Computed values

compound & case & theory & remark & lower limit of log10 of the uptake rate on H-terminated Si over that on SiO2 (250 °C) & lower limit of log10 of the uptake rate on H-terminated Si over that on SiO2 (350 °C) & upper limit of log10 of the uptake rate on H-terminated Si over that on SiO2 (250 °C) & upper limit of log10 of the uptake rate on H-terminated Si over that on SiO2 (350 °C) \\
\hline
H-terminated Si(100)-(2×1) (one H per dimer atom) vs. a-SiO$_2$ (4.1 OH/nm²) & initial uptake of tricarbonyl(trimethylenemethane)ruthenium with no inhibitor, precursor at 10 Pa & transition-state theory on optB88-vdW//r2SCAN+rVV10 (no better than guessing on published processes) & r2SCAN+rVV10 missed its lab check on sticking probabilities; first steps on ideal surfaces, not a film's selectivity; one patch of a glass that a learned potential made; the limits are for a further step that takes 1 s or no time; the reference surface relaxed to a lower form; the slab has a lower form; this approach missed its lab check on selectivity; uptake on H-terminated Si is rough & -9.2 & -7.7 & -7.0 & -3.8 \\